Q: What does AM05 give for InGa₃Al₂P₃Sb₂As (P1) (remark: doubtful: it includes the strain energy of another functional's geometry)?
A: The mixing energy relative to In₄Al₂P₃Sb₂As and Ga₄Al₂P₃Sb₂As in the R3 structure is 13.40 meV/atom.